Simulation summary

At the DFT-HSE06 level, a (001) film of TiO2 (about 7 Å thick, with Hf for the outermost Ti) shows an electron affinity of 1.83 eV.
At the MS-PBEl level, KP(100) surface (space group P2_12_12_1, #19) (film thickness 6.0 Å) shows an electron affinity of 1.48 eV.
According to DFT-PBEsol, the (100) surface of MgAg2GeS4 (space group I-4) (5.6 Å film) has an electron affinity of 4.07 eV.
According to DFT (LDA), a (11-20)-cut slab of HgGeS (≈9 Å thick, Ge → Sn substitution at the outermost Ge sites) has an electron affinity of 4.30 eV.
At the HISS level, Ga2SiSe(110) surface (space group I-42d, #122) (film thickness 10.0 Å) shows an electron affinity of 4.09 eV.
At the r²SCAN+rVV10 level, AuCsF6(11-20) surface (space group R-3m, #166) (film thickness 8.1 Å) shows an electron affinity of 6.29 eV.
At the DFT-HSE06 level, a 2D slab of Pt3MnO8 shows an electron affinity of 5.45 eV.
According to TASK, YLiPo2(11-20) surface (space group R-3m, #166) (film thickness 13.1 Å) has an electron affinity of 2.82 eV.
At the DFT-HSE06 level, a (001) film of Ca2CdO3 (about 10 Å thick ({110} on the underlying cubic axes)) shows an electron affinity of 1.54 eV.
At the rVV10 level, a 2D slab of PdLi2Br6 (space group P-31m, #162) (1-layer slab) shows an electron affinity of 5.98 eV.
According to r²SCAN+D3(BJ), TiSr2O3F2(100) surface (space group P4/nmm, #129) (film thickness 9.4 Å) has an electron affinity of 2.52 eV.
According to DFT (LDA), ZnTlLiSe2(010) surface (space group C2/m, #12) (film thickness 6.2 Å) has an electron affinity of 3.57 eV.